Q: What does DFT-PBEsol give for WTaC2 (Fd-3m) (remark: doubtful)?
A: The density of states within about 0.4 eV of the Fermi level is 0.403 states/eV per atom.

Q: What does DFT-r2SCAN give for Ag3Li3NAs (P3m1) (remark: doubtful: it includes the strain energy of another functional's geometry)?
A: The formation energy is 0.0 eV per atom.

Q: What does DFT-PBEsol give for ordered Sc0.75In0.25N (C2/m) (-1% biaxial strain in the (001) plane)?
A: The longest distance from Sc to its first shell of neighbours is 2.283 Å and the strain normal to the (001) plane is 0.549 %.

Task: estimate the DFT-PBEsol result for SnNi2Au (Fm-3m).
Answer: density 12.59 g/cm³, mean distance to the nearest neighbour 2.647 Å, lattice constant a 6.113 Å and mean distance from the Au site to its 8 nearest neighbours 2.647 Å

Q: What does DFT-PBE give for TiNbAl6 (Cmmm) (-1.5% uniaxial strain along [100])?
A: The longest distance from Nb to its first shell of neighbours is 2.891 Å and the mean transverse strain is 0.169 %.

Task: estimate the DFT-PBEsol result for W5Ge3 (P63/mcm) (+1% biaxial strain in the (10-10) plane).
Answer: density of states within about 0.4 eV of the Fermi level 0.697 states/eV per atom, energy relative to the unstrained cell 3.405 meV/atom and mean in-plane stress, positive in tension 3.421 GPa

Task: estimate the rVV10 result for WMo3O12 (Pm) (+0.5% biaxial strain in the (001) plane).
Answer: calculated band gap 1.5 eV

Q: What does DFT-PBE give for AgTiAl2 (P-6m2)?
A: The density of states within about 0.2 eV of the Fermi level is 0.508 states/eV per atom, the mean Fermi velocity is 3.701 10⁵ m/s, the Drude plasma energy (mean over directions) is 3.713 eV, the Drude plasma energy (in the basal plane) is 4.295 eV, the Drude plasma energy (along c) is 2.117 eV and the resistivity times mean free path, ρλ (mean over directions) is 16.78 10⁻¹⁶ Ω m².